Calculated properties

compound & symmetry & functional & result \\
\hline
Pt4Sr2Si2As & I-4m2 & r²SCAN & N_4d(E_F) of Sr in states/(eV·Sr atom) 0.16; N_5d(E_F) of Pt in states/(eV·Pt atom) 0.32; N_3p(E_F) of Si in states/(eV·Si atom) 0.36; N_4s(E_F) of As in states/(eV·As atom) 0.011; N_4p(E_F) of As in states/(eV·As atom) 0.33 \\
CsInP2Se7 & C2 & r2SCAN+rVV10 & Cs 5p electron count per atom (filled states) 6.0; VBM-referenced center of mass of the occupied Cs 5p partial DOS -7.77 eV; In 5s electron count per atom (filled states) 1.0; VBM-referenced center of mass of the occupied In 5s partial DOS -5.69 eV; In 5p electron count per atom (filled states) 1.6; P 3p electron count per atom (filled states) 3.0 \\
PdCa2Si2 & P4/mbm & r²SCAN & shortest Si–Si distance 2.50 Å; nearest-neighbour Pd–Si distance 2.58 Å; nearest-neighbour Ca–Si distance 2.95 Å \\
C5H4N4O & C2/c & r2SCAN+rVV10 & c-axis electron effective mass 1.2 m₀; electron mass parallel to the b-axis 3.2 m₀; electron effective mass perpendicular to the bc plane 9.4 m₀ \\
SrAg2ZnF8 & P-1 & r²SCAN & V_zz at the Ag nucleus -12.5 ×10²¹ V/m²; EFG asymmetry parameter η at the Ag site 0.45; V_zz at the Sr nucleus 6.24 ×10²¹ V/m²; EFG asymmetry parameter η at the Sr site 0.68; absolute value of the nuclear quadrupole coupling constant of strontium 46.0 MHz; highest Sr NQR frequency 7.37 MHz \\
V4GaAlN2 & P-6m2 & r²SCAN & formation energy per atom -0.88 eV atom⁻¹ \\
K2Pa2Te5 & Cmce & r2SCAN+rVV10 & ΔE_hull 2 meV/atom; crystal binding energy relative to isolated atoms 4.32 eV atom⁻¹; density ρ 6.41 g/cm³; E_form (SOC) -1.195 eV atom⁻¹ \\
In2NbHf5 & I4/mmm & r²SCAN & free-carrier plasma frequency 3.70 eV; square root of the mean-square Fermi velocity 4.00 ×10⁵ m/s; λ × ρ_0 15.9 ×10⁻¹⁶ Ω m²; smallest principal plasma frequency 3.46 eV; maximum plasma frequency 3.81 eV; electrical resistivity times electron mean free path (ρ·λ) for transport along the best axis 14.3 ×10⁻¹⁶ Ω m² \\
Zn5SeS4 & P3m1 & HSE & computed lowest direct bandgap 2.74 eV; computed electronic band gap E_g with SOC included 2.61 eV; computed smallest direct gap including spin–orbit coupling (SOC) 2.61 eV \\
Ga2In2Sr & I4/mmm & r²SCAN & formation energy per atom -0.44 eV atom⁻¹ \\
MnZn2SrF8 & I-4 & r2SCAN+U & absolute value of the nuclear quadrupole coupling constant of manganese 0.406 MHz; highest Mn NQR frequency 0.122 MHz \\
CoRhPt & C2/m & HSE & computed energy gap 0.00 eV \\
RuPd2Pt8 & C2/m & r²SCAN & Ru 4d electron count per atom (filled states) 7.0; occupied Ru 4d band centre relative to E_F -3.15 eV; Pd 4d electron count per atom (filled states) 9.2; occupied Pd 4d band centre relative to E_F -2.81 eV; Pt 5d electron count per atom (filled states) 8.9; occupied Pt 5d band centre relative to E_F -3.45 eV \\
In3AlF6 & Fmmm & r²SCAN & effective hole mass parallel to a 0.33 m₀; m_h* along b 0.95 m₀; hole eff. mass (c direction) 12 m₀ \\
Pd5Ti2 & C2/c & r²SCAN & resistivity–mean free path product along the worst axis 22.2 ×10⁻¹⁶ Ω m² \\
PaIn2BaBr8 & P2/m & r2SCAN+rVV10 & formation energy per atom -1.53 eV atom⁻¹ \\